{"compound": "hydroxylated monoclinic HfO2(-111) surface (2.3 terminal OH/nm², 2.3 bridging OH/nm²)", "system": "surface Hf atom (bonded to 6 O, and to N of the adsorbate; 1.5 Å below the adsorbate-free surface's top heavy atom) beside the adsorbed product of the step O-H* + O-Hf(C5H5)(NMe2)2* → (O)2Hf(C5H5)(NMe2)* + HNMe2 (earlier: HfCp(NMe2)3 binds at O-H and loses NMe2 as HNMe2), adsorption density 0.76 nm⁻²", "method": "r2SCAN ΔSCF on r2SCAN+rVV10 geometries", "remark": "its lab check passed, but had no case like this; its calibration, in a metal, may not carry over; the product may have lower forms; less sure for a transition metal in a compound", "core-level Hf 4f7/2 binding energy (from the vacuum level of the adsorbate-free surface, calibrated to one measured line) [eV]": 21.25}
{"compound": "α-cristobalite SiO2(101) with 4.9 single silanols per nm²", "system": "Hf atom (in C9H16HfN2; bonded to 2 N and 5 C, and to O of the surface) of the adsorbed product of the step O-Hf(C5H5)(NMe2)2* + H → O-Hf(C5H5)(NMe2)(NMeCH2)* + H2 (earlier: HfCp(NMe2)3 binds at O-H and loses NMe2 as HNMe2), coverage 0.61 per nm²", "method": "r2SCAN ΔSCF on r2SCAN+rVV10 geometries", "remark": "its lab check passed, but had no case like this; its calibration, in a metal, may not carry over; the product may have lower forms; less sure for a transition metal in a compound", "core-level Hf 4f7/2 binding energy (from the vacuum level of the adsorbate-free surface, calibrated to one measured line) [eV]": 21.18}